Simulation summary

optB88-vdW//rev-vdW-DF2 gives adsorbed Si3H8 on Si-terminated Mo3Si(110) carrying 7.4 pre-adsorbed Br per nm² (1.35 nm² surface supercell) (remark: the same calculation in rev-vdW-DF2 missed its lab check on clean surfaces; it may split as it lands) an adsorption energy E_ads (negative = bound) of -0.53 eV.

r2SCAN+rVV10 with HSE06 band edges predicts that Se substituting for S in galena (PbS) (Fm-3m) (best-case growth conditions for incorporation, μ_Se = 0 eV and μ_S = -0.01 eV with the elemental standard states as zero) (remark: not checked against measurements) has a defect formation energy of the 0 charge state for EF at the valence band edge of 0.05 eV and an E_form (EF at midgap) of 0.05 eV.

RPBE gives a single W adatom on one layer of pseudomorphic Ir on Cu(111) (remark: not checked against measurements; the adatom is metastable, as it's lower once it enters or rearranges the surface; the adatom is partly embedded, or the surface buckles under it; the added element's arrangement is assumed) a minimum activation energy for surface diffusion by hopping of 0.524 eV.

RPBE on rescaled r2SCAN geometries predicts that a freestanding 0.7-nm-thick (100)-oriented thin film of Ru2Si (Pnma) (16 atomic layers, Ru termination top and bottom, bulk-truncated d12(Ru–Si) = 0.18 Å) (remark: functionals differ widely on its moments) has a g(EF), electronic density of states per atom at the Fermi level of 1.08 states/(eV atom).

HSE06-D3(BJ) on r2SCAN+rVV10 geometries gives a bilayer of H-MoSTe (Te-Mo-S from the bottom) on H-MoSTe (S-Mo-Te from the bottom) midway between AbA BcB and AbA CaC stacking (stacking listed bottom to top, anions in uppercase) (remark: not checked against measurements; sensitive to the layer spacing, which this method didn't relax) a ΔE_tot w.r.t. AbA BcB stacking of 29.51 meV per unit cell.

r²SCAN gives the W interstitial in Al8SbAs7 (F-43m) (atomically ordered alloy) a W–Al nearest-neighbour bond length for charge +2 of 2.61 Å, a W–Al nearest-neighbour bond length for charge +1 of 2.57 Å and a W–Al nearest-neighbour bond length for charge 0 of 2.56 Å.

HSE06 on r2SCAN geometries gives a Zn atom (bonded to 4 O; 3.93 Å from the defect) at an O vacancy (charge 0; the missing O was bonded to 2 Ga and 1 Zn; nearest metals Ga at 1.5 Å, Ga at 1.6 Å, Zn at 2.2 Å, Zn at 3.6 Å and Zn at 3.6 Å) in amorphous mixed oxide of indium, gallium and zinc in the atomic proportions 1:4:1 (remark: such values missed their lab check; a learned potential made the glass; the sign means little, as η is near 1) a zinc-67 quadrupolar coupling C_Q of -15.4 MHz.

r2SCAN with semicore states gives an In atom (bonded to 4 O at 2.03 to 2.10 Å) in amorphous mixed oxide of indium, gallium and zinc in the atomic proportions 5:1:6 (undefected host, quenched structure no. 5) (remark: such values missed their lab check, which had only other elements; a learned potential made the glass) a ¹¹⁵In C_Q of -207 MHz.

LC-ωPBE-D3(BJ)/SMD//B3LYP-D4 gives the aqueous cleavage of the Al-O bond of Al(OH)2(H2O)-OSi(OH)3 (a cluster model of a silicate of Al) by HBr (3 further explicit waters, etchant at 1 mol/L, its parts already together, a path on which the metal first binds the new group) (remark: this method missed its lab check; includes the metal's uptake of water; the metal may hold too few waters; forms with a further bridge, which can be much lower, were left out) a reactant-complex free energy at 25 °C, referenced to the free reactants of -35.4 kJ mol⁻¹.

HSE06 + one-dimensional multiphonon theory gives W on Hf's site in HfO2 (Pca21) (net spin 0 μB at charge -4 and 1 μB at charge -5) (remark: one charge is never the lowest (negative U); an unsure charge correction; the repulsion is overstated; such values missed their lab check badly, and real capture can be far faster) a direct NMP electron capture cross section, 300 K, charge state -4 of 1.3e-23 cm², a direct NMP electron capture cross section, 450 K, charge state -4 of 3.2e-22 cm², a direct multiphonon rate coefficient for electron capture at T = 300 K into the defect with initial charge q = -4 of 1.1e-16 cm³/s and a thermal activation energy of σn near 300 K, electron capture at q = -4 of 0.22 eV.

optB88-vdW on rev-vdW-DF2 geometries gives an ordered monolayer of the alcohol C8H18O (R-OH → RO* + ½ H2, R = octyl) on clean (100) facet of TiN (areal density 3.74 nm⁻², 1-molecule supercell) (remark: this kind of calculation missed its lab check; such changes were mostly too negative; noisy by about 0.05 eV) a work function change upon coating of 0.05 eV.

r2SCAN-D4//ωB97X-D3(BJ) predicts that the ligand redistribution between SiH2(OCH3)2 and SiH4 in the gas phase, giving 2 SiH3OCH3 (remark: not checked against measurements; part of the path wasn't followed, so the barrier may be higher) has an enthalpy barrier at 298 K for the singlet channel relative to the free reactants of 94.0 kJ mol⁻¹.

r2SCAN with half a core hole predicts that the mean spectrum of 8 random O atoms in amorphous Ga-Zn-O with Ga:Zn = 1:2 (sample 7, generated by quenching, no defect introduced, smeared by 1 eV, energy axis anchored to the peak position measured for ZnO) (remark: not checked against measurements; a learned potential made the glass) has a maximum cross section σ_max of the sole O K-edge absorption peak of 1.12 Mb.

RPBE//r2SCAN+rVV10 predicts that the etch step (*Ge)Ge(OH)3 + H2O(g) + NH3(g) → *GeH + Ge(OH)4(g) + NH3(g) (H2O breaking the last Ge-Ge back bond, with NH3 as the proton's relay; once the site has reacted with 2 H2O) on Ge(100)-(2×1), with one H on each dimer atom (1.28 nm² cell) (remark: r2SCAN+rVV10 missed its lab check on barriers; may include the relief of strain in an etched pit) has a backward activation energy Ea,b (adsorbed products as reference) of 0.73 eV.

r2SCAN ΔSCF predicts that an In atom (with a share of the trapped electrons; neighbours O at 2.14, 2.20 and 2.22 Å; nearest metal Ga at 2.70 Å; 2.21 Å from the defect) at an O vacancy holding one H (charge -1; as H on metal; the missing O was bonded to 1 In and 2 Ga; nearest metals Ga at 1.6 Å, Ga at 2.0 Å, In at 2.2 Å, Ga at 3.3 Å and Ga at 3.3 Å) in amorphous In-Ga oxide (In:Ga = 1:5) (remark: not checked against measurements; a learned potential made the glass; metals trap two of the electrons, and in HSE06 such forms are almost never as stable as charge +1; without the cell's charged background, about 0.2 eV higher per unit of positive charge) has an In 3d BE shift vs. mean In BE of the defect-free film of -0.41 eV.

harmonic transition-state theory on optB88-vdW//rev-vdW-DF2 predicts that the elementary step SiH3Cl* → SiH3* + Cl* on tetragonal WSi2(112) (Si termination) with N(CH3)2 pre-adsorbed at 4.0 per nm² (1.24 nm² surface supercell) (remark: the same calculation in rev-vdW-DF2 missed its lab check on clean surfaces' barriers; the barrier may be too high, as the path starts above the reactants' lowest state) has a decadic logarithm of the forward rate coefficient in s⁻¹ at 200 °C of -5.2, a decadic logarithm of the forward rate coefficient in s⁻¹ at 300 °C of -2.4, a decadic logarithm of the forward rate coefficient in s⁻¹ at 400 °C of -0.4, a 300 °C reverse rate constant per site at unit coverages, log10(k/s⁻¹) of -8.1 and a log10 of the reactive uptake coefficient at 300 °C, excluding site blocking by the layer of -14.3.

LDA predicts that 4L GaS (AbbA/CaaC/AbbA/BaaB) (stacking listed bottom to top, anions in uppercase) (remark: not checked against measurements) has a lattice constant a (taken from the isolated layer and kept fixed) of 3.532 Å, an electrostatic potential of the top vacuum region relative to the bottom one of -0.4 mV and a 2D polarization Pz (+z upward, normal to the layers) of -0.004 pC/m.

r²SCAN gives an In atom (bonded to 5 O; 2.83 Å from the defect) at an O vacancy (charge 0; the missing O was bonded to 4 In; nearest metals In at 1.9 Å, In at 2.3 Å, In at 2.6 Å, In at 2.6 Å and In at 2.8 Å) in amorphous In-Ga-Zn oxide (In:Ga:Zn = 3:1:1) (remark: such values missed their lab check, which had only other elements; a learned potential made the glass; it may ionize in a larger cell) a ¹¹⁵In C_Q of -240 MHz and a quadrupolar asymmetry of 0.56.

PBEsol gives the band of the O-H stretch of weakly hydrogen-bonded OH bonded to Si (one mode per cell) at the reacting site after the step O-MoCl4* + H2S → O-MoCl3(SH)* + HCl (earlier: MoCl5 binds at O-H and loses Cl as HCl) on Q³ α-cristobalite SiO2(101) surface (4.9 SiOH nm⁻²) (1.6 nm² supercell) (remark: the product may have lower forms) a mean bond length ⟨r⟩ of the stretching bonds of 0.985 Å.

harmonic transition-state theory on r2SCAN+rVV10//rev-vdW-DF2 predicts that the reaction Ru(cyclo[CCHCHCHCHCH])(chd)* → Ru(chd)* + cyclo[CCHCHCHCHCH]* on Al/Ru-terminated RuAl(110) (chd: 1,3-cyclohexadiene) (remark: the same calculation in rev-vdW-DF2 missed its lab check on barriers; the slab's lower magnetic state isn't used) has a 300 °C reverse rate constant per site at unit coverages, log10(k/s⁻¹) of 3.8.

PBEsol on HSE06 geometries predicts that vanadium substituting for Si next to a missing C atom in 4H-SiC (P63mc) (4H polytype, charge +2, spin 1/2, on the hexagonal site of C and the quasi-cubic site of Si, about Cs symmetry, nucleus: Si with 4 C at 1.88 to 1.90 Å, 3.23 Å from the atom with the most spin, mean of 2 alike) (remark: the isotropic part lacks core polarization) has an isotropic hyperfine interaction with the ²⁹Si nucleus of -13.0 MHz and a silicon-29 dipolar hyperfine coupling constant (A∥ − A_iso)/2 of -0.92 MHz.

PBEsol gives the band of the rock of CH3 bonded to N (the 2nd highest in wavenumber of 4 such; one mode per cell) at the reacting site after the step SiMe2(NMe2)2 → SiMe2(NMe2)* + NMe2* on adsorbate-free (0001) surface of the α polymorph of Al2O3 (1.4 nm² supercell) (remark: such values missed their lab check in r2SCAN+rVV10; other bonds also changed, which the equation doesn't show; the product may have lower forms) a harmonic wavenumber of 1194 cm^-1.

rev-vdW-DF2 predicts that NiCl2 adsorbed on Ni-terminated δ-Ni2Si(100) (axes b < a < c) precovered with 22.9 Ni per nm² (1.05 nm² surface supercell) (remark: a bond is so stretched that an adsorbate may be little more than its pieces; an adsorbed state may be short-lived; it may split as it lands) has a net adsorbate charge (Bader partitioning of the electron density) of -0.72 e, a work function shift upon adsorption of 0.25 eV and a maximum harmonic vibrational wavenumber of the adsorbate of 249 cm^-1.

optB86b-vdW on r2SCAN geometries predicts that Mg on Ti's site in TiSi2 (Cmcm) (remark: not checked against measurements) has a solution energy of Mg relative to bulk Mg and bulk Ti of 2.84 eV.

HSE06 (partly with r2SCAN force constants) + T-matrix and Boltzmann transport predicts that Na substituting for Ga in wurtzite GaN (charge state +1, 3 unpaired electrons, free-carrier scattering neglected, defect concentration 1 × 10²⁰ cm⁻³, directionally averaged) (remark: the same calculation in r2SCAN missed its lab check on dopants that give free carriers; leaves out scattering by the defect's spin or reorientation; the change in the bonds probably reaches beyond the atoms calculated; from a small supercell, whose images affect the defect strongly) has a lattice thermal conductivity at 300 K with defect scattering from the mass difference only of 177 W m-1 K-1.

LAK on r2SCAN geometries predicts that an O atom (bonded to 1 In, 1 Ga and 1 Zn at 1.83 to 2.09 Å) in amorphous In-Ga-Zn oxide (In:Ga:Zn = 1:1:4) (defect-free, quenched sample 6) (remark: such values missed their lab check; a learned potential made the glass) has a C_Q(¹⁷O) of 5.03 MHz.

B3LYP-D4/C-PCM with 12 explicit outer waters predicts that the [Ce(NCS)(H2O)7]²⁺ complex in water (dodecahedral, doublet, ligand bound by 1 N; ligand, in any protonation state: thiocyanate) has a mean cerium–ligand nitrogen bond length of 2.601 Å, a mean Ce–O(water) bond distance of 2.592 Å, a number of hydrogen bonds donated to outer-sphere water molecules of 14 and a number of H-bonds accepted by the solute from the outer waters of 9.

PBEsol on r2SCAN+rVV10 geometries gives (001)-oriented polar orthorhombic Hf0.5Zr0.5O2 (space group Pca2_1) between short-circuited titanium-terminated TiN(111) electrodes (8 cation planes thick, ordered alloy, rock-salt TiN strained to fit the film, single domain, polarization counted from cubic fluorite, with Si in place of all the outermost cations at its top interface, at the bottom electrode) (remark: the same calculation in r2SCAN+rVV10 missed its lab check; an interface reacted; includes any change in the interface's bonding) a change in electron barrier height on polarisation reversal (pointing away from the electrode minus towards it) of 0.47 eV.

r²SCAN gives V migration by the vacancy mechanism in W2C (P-31m) (on W's site, paired with a vacancy of W, rich limits set by the pure elements or spontaneous vacancies, ignoring other compounds) (remark: this method missed its lab check; diffusion in real samples may be far faster) an activation energy of diffusion with equilibrium vacancies, W-rich of 4.00 eV and an activation energy of diffusion with equilibrium vacancies, C-rich of 3.96 eV.

PBEsol predicts that Co diffusion along the Σ11 (113)[1-10] symmetric tilt grain boundary in fcc Ir (remark: the same calculation in r2SCAN missed its lab check) has an energy difference between substitutional Co and the most stable state of Co there of 0.00 eV and an E(Co_Ir + V_Ir pair) − E(most stable Co state there) of 1.67 eV.

r²SCAN gives a Zn atom (bonded to 5 O; 3.04 Å from the defect) at an O vacancy holding two H (charge +2; as one H on metal and a hydroxyl; the missing O was bonded to 1 In and 3 Zn; nearest metals In at 1.9 Å, Zn at 2.2 Å, Zn at 2.2 Å, Zn at 2.3 Å and In at 3.3 Å) in amorphous In-Zn-O with In:Zn = 1:3 (remark: not checked against measurements; a learned potential made the glass; without the cell's charged background, about 0.2 eV higher per unit of positive charge; with the core hole its sign may differ) an initial-state Zn 1s core-level binding energy shift relative to the Zn average in the defect-free film of -0.10 eV and an initial-state zinc 1s core-electron binding energy minus that of the same atom without the defect of 0.05 eV.

r2SCAN+rVV10 with HSE06 band edges + a hydrogenic model with r2SCAN's band mass predicts that the Cu interstitial in rocksalt PbSe (best-case growth conditions for incorporation, μ_Cu = 0 eV with the elemental standard state as zero) (remark: a lower state may be missing; not checked against measurements) has a defect formation energy of the 0 charge state for EF at the valence band edge of 1.23 eV.